RhNb$_{2}$O$_{7}$ (space group P4/mbm); r2SCAN+rVV10; theoretical E$_{g}$: 0.00 eV